Simulation summary

Compound; Method; Energy from the start [eV]
Si: silicon with 1 Cu and 2 H added, and 1 Si removed, in charge state −1, structure a568a3; PBEsol; 0.73